DFT results

* AgIn (space group P-1): PET-OMAD-S (machine-learned potential) formation energy 0.0 eV per atom
* AuCu2AsTe4 (space group I-42m): PBEsol+D3 (remark: doubtful: it includes the strain energy of another functional's geometry) formation energy 0.1 eV per atom
* CdZnTe2 (space group R3m): GGA-PBEsol formation energy -0.4 eV per atom
* Cs2K2ZnAs2 (space group R-3m): SevenNet-0 (machine-learned potential) formation energy -0.4 eV per atom
* Na2HgBr3Cl (space group Amm2): r²SCAN formation energy -1.4 eV per atom
* Na2InAlSeS3 (space group P1): r²SCAN+SOC formation energy -1.2 eV per atom
* BaCa2O3 (space group Immm): HSE06 formation energy -2.8 eV per atom
* AgHfNbO5 (space group C2/c): HSE06 formation energy -2.6 eV per atom
* Sr2PdCu (space group R3m): PET-MAD-S 1.6 (machine-learned potential) formation energy -0.4 eV per atom
* BaCdCuAs2 (space group I-4m2): GGA-PBEsol formation energy -0.5 eV per atom
* BaCu3In (space group I4mm): PET-MAD-S 1.6 (machine-learned potential) formation energy -0.1 eV per atom
* L12 CrNi3: RPA@PBEsol (remark: doubtful: it includes the strain energy of another functional's geometry) formation energy 0.0 eV per atom
* NiAg4 (space group I4/m): mBEEF formation energy 0.2 eV per atom
* TmBi2O4I (space group P4/mmm): GGA-PBEsol formation energy -1.9 eV per atom
* Hf3Mo2Pd (space group P4/mmm): PET-MAD-S 1.6 (machine-learned potential) formation energy -0.3 eV per atom
* In3PSb2 (space group P3m1): SCAN (remark: doubtful: it includes the strain energy of another functional's geometry) formation energy -0.2 eV per atom
* CaSn2Se3 (space group P-3m1): HSE06 formation energy -1.0 eV per atom
* Cd3InGa2P3Se3 (space group Cm): GGA-PBEsol formation energy -0.4 eV per atom
* CoCuAg8 (space group Cmmm): SOGGA (remark: not the ground state; doubtful: it includes the strain energy of another functional's geometry) formation energy 0.2 eV per atom
* Zr8CN (space group Fm-3m): HSE06 formation energy -0.5 eV per atom
* SrMgIn2 (space group Fm-3m): PET-OMAD-S (machine-learned potential) formation energy -0.3 eV per atom
* CrTiAs2 (space group P-3m1): GGA-PBEsol formation energy -0.6 eV per atom
* TlNaAg2Se2 (space group P-3m1): WC formation energy -0.4 eV per atom
* PbZn4Se2Te3 (space group R3m): rev-vdW-DF2 (remark: doubtful: it includes the strain energy of another functional's geometry) formation energy -0.4 eV per atom
* Zr2AuGa (space group Pmmm): GGA-PBEsol formation energy -0.6 eV per atom
* HfTa2Mo3C6 (space group P4/mmm): PET-MAD-S 1.6 (machine-learned potential) formation energy -0.4 eV per atom
* IrCu8 (space group I4/mmm): LDA (remark: doubtful: it includes the strain energy of another functional's geometry) formation energy 0.1 eV per atom
* PtCo3Al4 (space group P4/mmm): GGA-PBEsol formation energy -0.7 eV per atom
* La2Cr2O3Se2 (space group I4/mmm): LAK (remark: not the ground state; doubtful: it includes the strain energy of another functional's geometry) formation energy -2.5 eV per atom
* HgGeS (space group P3m1): optB86b-vdW formation energy -0.2 eV per atom
* In3Al5P6As2 (space group R3m): HSE06 (remark: doubtful: it includes the strain energy of another functional's geometry) formation energy -0.5 eV per atom
* Mg3Sn3Zn2O8 (space group P4mm): r²SCAN formation energy -1.8 eV per atom